Calculations on Cs3W2Si2N8 (P-4m2, no. 115) with r²SCAN yield an average volume per atom of 18.7 A^3/atom.

With r²SCAN, we obtain for Y2AlN3 (C2/c, no. 15) a magnetic moment per atom of 0.00 μ_B/atom.